Calculated properties

Calculations on TbH3 (Pm-3n) (element: H) with DFT (r2SCAN) (remark: in a cell of 16 atoms, may include the filling of a band) yield a binding energy E_b of the least strongly bound hydrogen atom of 0.70 eV.